With MACE-MPA-0 (machine-learned potential), we obtain for Pt3Fe5 (Im-3m, cubic) a mean atomic volume of 13.8 Å^3/atom.